Calculations on one lead atom on an unsupported 1T-HfS2 monolayer with two sulfur vacancies, one on each side, at the closest possible distance (at the first-order saddle point of the penetration path) with r²SCAN+rVV10 yield a d⊥ from the sheet mid-plane of 0.00 Å, a QB(Pb) of -0.56 e, a nearest-neighbour Pb–Hf distance of 2.67 Å and an E_def(sheet) of 1.95 eV.
With rev-vdW-DF2, we obtain for the transition state for diffusion of S into the Si-terminated MnP-type RhSi(011) surface (axes b < a < c, 1.3 S atoms/nm², between its most stable site on the surface and that up to 2.15 Å deep) (remark: the saddle leads to a state with a displaced host atom) a maximum relaxation distance of any host atom of 0.97 Å and an elastic strain energy stored in the host lattice of 3.34 eV.
Calculations on Cl/Pd(100) with 6.6 Cl atoms nm⁻² adsorbed on the originally clean surface (A = 1.21 nm² per surface cell) with r²SCAN+rVV10 (remark: from a provisional projection; its electronic state is in doubt; r2SCAN+rVV10's magnetism here may be an artefact) yield a mean ICOHP per Cl-Pd bond, added Cl with 4 Pd neighbors of -1.18 eV and a mean ICOBI per Cl–Pd bond, added Cl with 4 Pd neighbours of 0.18.
With HISS, we obtain for the oxygen vacancy with an added hydrogen atom near the interface of amorphous SiO2 deposited on β-Ga2O3(-201) (at a depth of 1.0 Å inside the β-Ga2O3, measured from interface 1) (remark: one site in one model; the passivant doesn't stay bonded at the defect; an unsure charge correction; its depth differs with its charge; the same calculation in HSE06 missed its lab check) a defect transition energy (+3/+1) measured upward from the top of the β-Ga2O3 valence band of 3.48 eV.
Calculations on the etch step (*NH)SiF(CH3)2 + HF(g) + NH3(g) → *NH2 + NH3(g) + SiF2(CH3)2(g) (HF breaking the last Si-N back bond, with NH3 as the proton's relay) on hydroxylated (101) face of α-cristobalite (SiO2) bearing 4.9 Q³ silanols per nm² (1.63 nm² slab model) with r²SCAN+rVV10 (remark: not checked against measurements) yield a relative energy of the separated products (separated reactants = 0) of -0.60 eV, a ΔE_rxn from isolated reactants to adsorbed products (before desorption) of -1.36 eV and a combined desorption energy of the two volatile products of 0.76 eV.
Calculations on Mn_3 cluster on the clean TaC(100) surface (lowest-energy non-flat-lying structure) with r²SCAN+rVV10 yield a shortest Mn-Mn distance in the cluster of 2.53 Å, a shortest bond length to surface C of 1.97 Å, a total Bader charge of the cluster of 0.56 e, a net Hirshfeld spin moment of the cluster of 3.8 Bohr magnetons and a cluster–substrate binding energy excluding the relaxation of the detached cluster (positive = bound) of 5.61 eV.
With LAK on r²SCAN geometries, we obtain for a Ga atom (neighbours O at 1.82, 1.87 and 1.91 Å; nearest metal Ga at 2.85 Å; 2.47 Å from the defect) with the most spin in its sphere at an O vacancy holding one H (charge 0; as H on metal; the missing O was bonded to 3 Ga; nearest metals Ga at 1.9 Å, Ga at 1.9 Å, Ga at 2.5 Å, Ga at 3.3 Å and Ga at 3.5 Å) in amorphous indium gallium oxide with an atomic In:Ga ratio of 1:5 (remark: not checked against measurements; a learned potential made the glass; the isotropic part lacks core polarization; this form is never the stable one in HSE06) an isotropic hyperfine coupling a_iso of gallium-69 of 2413 MHz, a ⁶⁹Ga hyperfine tensor eigenvalue closest to zero of 2333 MHz, a ⁶⁹Ga hyperfine coupling Ayy (intermediate-magnitude principal value) of 2338 MHz and a largest-magnitude ⁶⁹Ga A-tensor principal component of 2566 MHz.
Calculations on the sulfur–vacancy complex (S_{Si}–V_{Si}) in 3C-SiC (at the lowest point of the migration energy curve) with DFT (PBEsol) (remark: not checked against measurements) yield a V_rel (q = 0) of -2.9 Å³.
Calculations on Ti-segregated Cu(111)/Mo(110) coincidence interface (1 solute per 1.11 nm², 10:8 surface unit cell match, twist angle 5.3°, Mo strain 0.3% and -1.7%) with DFT (PBEsol) (remark: the same calculation in r2SCAN missed its lab check; an idealized interface, with no sites tried inside the Mo; the conductor would break within itself first) yield a change in ideal work of separation per segregant atom, Rice-Wang thermodynamic model, segregant on the Cu fracture surface (negative if embrittling) of 0.40 eV.
With PBEsol + harmonic transition-state theory on rescaled r²SCAN geometries and vibrations, we obtain for a single O atom inserted into amorphous Ta50Si20N30 (neglecting quantum-mechanical tunneling, mean for the set of cells) (remark: not checked against measurements; a most stable site has a host atom moved to another place, and a lower one may have been missed; the glass itself settled at a site, which makes this unsure; a site's energy may be too low, if the glass itself settled; for H in metallic glasses such barriers are mostly above the measured ones; a learned potential made the glass; may be off by several orders of magnitude) a log10 of the diffusion coefficient in m²/s at 25 °C of -51.2, a log10 of the diffusion coefficient in m²/s at 100 °C of -42.2 and a log10 of the diffusion coefficient in m²/s at 400 °C of -26.4.
Calculations on the reaction SiH3N(CH3)2* → N(CH3)2* + SiH3* on Si-terminated C54-TiSi2(111) precovered with 3.9 (Cp) per nm² (lateral cell area: 1.82 nm²) with rev-vdW-DF2 (remark: the layer has a lower arrangement that the search missed; the surface itself rearranges; the layer rearranges into a higher form than its reference, and a lower one may exist; getting through the layer probably has a higher barrier) yield a N–Si distance in the transition state, breaking bond of 2.43 Å, an absolute value of the transition-state imaginary frequency, frozen slab of 85 cm^-1, a net Bader charge on the adsorbate in the activated complex of -1.27 e and a ZPE correction to Ea,fwd of -0.05 eV.
With PBEsol on r²SCAN geometries, we obtain for cadmium diffusion via vacancies in cubic AlRu (space group #221) (substitutional on the Ru site, paired with V_Ru) (remark: not checked against measurements) a binding energy of the solute–vacancy pair (positive values mean binding) of 0.22 eV.
Calculations on a vanadium substitutional on titanium in rutile TiO2 (q = 0, S = 1/2, approximately C_2v symmetry) with hybrid DFT (HSE06) (remark: its structure isn't quite that of the measured centre) yield a N↑ − N↓ summed over all O atoms of -0.02 electrons, a N↑ − N↓ summed over all Ti atoms of 0.04 electrons and a N↑ − N↓ summed over all V atoms of 0.98 electrons.
Calculations on an O atom (of a hydroxyl; neighbours Ga at 1.88 Å (which has 4 O), Ga at 1.91 Å (5 O); H at 0.997 Å; 1.0 Å from the defect) at interstitial H (charge +1; as a hydroxyl; nearest metals Ga at 2.5 Å, Ga at 2.6 Å, Ga at 2.6 Å, Ga at 2.7 Å and Ga at 3.3 Å) in amorphous gallium zinc oxide with an atomic Ga:Zn ratio of 5:1 (1 eV smearing, energy calibration from the experimental ZnO peak position) with LAK with a full core hole on r²SCAN geometries (remark: not checked against measurements; a learned potential made the glass; includes a lasting rearrangement of the glass) yield a σ_peak (O K-edge absorption, 1st of 2 peaks) of 0.77 Mb and a X-ray absorption cross-section σ at the 2nd of 2 O K-edge peaks of 1.37 Mb.
Calculations on an O atom (bonded to 2 In and 2 Ga; 3.28 Å from the defect) at an O vacancy (charge 0; the missing O was bonded to 1 In and 2 Zn; nearest metals Zn at 1.8 Å, In at 1.8 Å, Zn at 1.8 Å, In at 3.4 Å and In at 3.4 Å) in amorphous multicomponent oxide with In, Ga and Zn cations in a mole ratio of 1:3:2 with LAK on r²SCAN geometries (remark: such values missed their lab check; a learned potential made the glass) yield an electric quadrupole coupling constant C_Q of the O-17 nucleus of -3.11 MHz.
Calculations on the band of the bend of SiH bonded to three Si (10 modes per cell) at the reacting site before the step Si-H* + Hf(MeCp)2Me(OMe) → Si-Hf(MeCp)2(OMe)* + CH4 on H-terminated Si(100)-(2×1) (one H per dimer atom) (A_cell = 1.2 nm²) with DFT (PBEsol) (remark: not checked against measurements; rough, from few k-points) yield an in-plane infrared intensity Ix + Iy per cell of 2900 km/mol.